Simulation summary

1. La2Ni2Zn (Cmmm): r²SCAN d$_{NN}$(Ni–Ni) 2.48 Å, shortest Ni–Zn distance 2.72 Å, shortest La–Ni distance 2.93 Å
2. La2MgRh2 (Immm): r²SCAN shortest Mg–Rh distance 2.70 Å, shortest La–Rh distance 3.05 Å
3. Rh$_{4}$ZnIn$_{3}$ (P4/mmm): r²SCAN shortest Rh–Zn distance 2.65 Å, shortest Rh–In distance 2.73 Å
4. Sr$_{2}$LaPd$_{2}$ (P4/mbm): r²SCAN d$_{NN}$(Pd–Pd) 2.82 Å, shortest La–Pd distance 3.09 Å, shortest Sr–Pd distance 3.31 Å